Simulation summary

Within DFT (r2SCAN), a single H atom inserted into amorphous Ti60Ni40 (in one cell, at the most stable site, with nearby atoms Ti 1.85, Ti 1.87, Ti 1.89, Ti 1.89 Å away) (remark: a learned potential made the glass) is found to have a Bader atomic charge q(H) of -0.86 e, an approximate V̄_H per atom of 1.6 Å^3, a change in the cell's magnetic moment on adding H of -0.92 μB and a maximum host-atom displacement d_max (found for titanium) of 0.09 angstrom. Within r2SCAN+rVV10, one Ir adatom on free-standing monolayer 1H-MoS2 with three vacant S columns around one ring (remark: this method missed its lab check; may not be converged) is found to have a saddle-point energy for passing through, measured from the free-atom limit of -6.43 eV, a transition-state energy for passing through the sheet, relative to bulk Ir of 1.16 eV and an energy relative to an adatom on the pristine sheet at the transition state for passing through of -3.23 eV. Within r2SCAN-D4//ωB97X-D3(BJ), the gas-phase ion-pair formation e⁻ + MgCl(OSiMe3) → MgCl⁻ + OSiMe3⁺ (rearranged) + e⁻ (remark: not checked against measurements) is found to have a 0 K thermochemical threshold energy of 9.44 eV. gaseous GaMe2(NEtMe) (name: (ethylmethylamido)dimethylgallium) was studied in ωB97M-V//ωB97X-D3(BJ) (remark: not checked against measurements; the ion is at best metastable), where its adiabatic electron affinity equals -0.23 eV and its anion VDE equals 0.61 eV. wz-GaN with a cation-site B concentration of 8.33% ((0001) film at +2% biaxial strain, one quasi-random Ga44B4N48 cell, uniform polarization reversal through the layered hexagonal structure) was studied in DFT (r2SCAN) (remark: the same calculation in r2SCAN+rVV10 missed its lab check; real films switch at far lower fields), where its homogeneous-switching coercive field from the path's steepest slope, forward equals 35.8 MV/cm and its intrinsic E_c from the steepest slope of the path (backward) equals 35.8 MV/cm. Within harmonic transition-state theory on rev-vdW-DF2, SiHOC(CH3)(CHC(CH3)(O))* → acac* + SiH* on Mo(321) (acac: acetylacetonate) (remark: this method missed its lab check on barriers; no saddle, as the path falls straight to the products) is found to have a log10 of the forward rate constant in s⁻¹ at 200 °C of 12.7, a log10 of the forward rate constant in s⁻¹ at 300 °C of 12.7, a log10 of the forward rate constant in s⁻¹ at 400 °C of 12.7 and a log10 of the backward rate constant in site⁻¹ s⁻¹ at 300 °C and unit coverages of 6.9. Within PBEsol on rescaled r2SCAN geometries, nickel monoaluminide (Pm-3m) (remark: not checked against measurements) is found to have a bulk Sharvin conductance per unit area in the [001] direction at 300 K of 0.995 ×10¹⁵ S/m². the gas-phase ion-pair formation e⁻ + Sn(O2CH)2 → Sn(O2CH)⁺ + O2CH⁻ + e⁻ was studied in ωB97M-V//ωB97X-D3(BJ) (remark: not checked against measurements), where its 0 K thermochemical threshold energy equals 7.68 eV.